First-principles data

When Os on Hf's site in monoclinic HfO2 [P21/c] (charge 0, spin 1, about C1 symmetry, nucleus: O with 3 Hf at 2.07 to 2.13 Å, 2.71 Å from the atom with the most spin) is calculated with PBEsol on HSE06 geometries, the isotropic part of the ¹⁷O hyperfine tensor is -12.3 MHz, the axial component of the ¹⁷O hyperfine tensor, (A∥ − A_iso)/2 is -4.09 MHz, the ¹⁷O CQ is 1.13 MHz and the integrated spin magnetization in the atom's Voronoi volume is 0.058 electrons.

We ran PBEsol on HSE06 geometries on a Ru dopant on an Al site in corundum (Al2O3) (charge -2, spin 1/2, about C1 symmetry, nucleus: O with 3 Al at 1.77 to 1.90 Å and 1 Ru at 2.10 Å, 2.1 Å from the atom with the most spin) (remark: this charge is never the stable one) and found that its isotropic part of the ¹⁷O hyperfine tensor is -0.80 MHz, its axial component of the ¹⁷O hyperfine tensor, (A∥ − A_iso)/2 is -1.22 MHz, its ¹⁷O CQ is 2.22 MHz and its integrated spin magnetization in the atom's Voronoi volume is 0.007 electrons.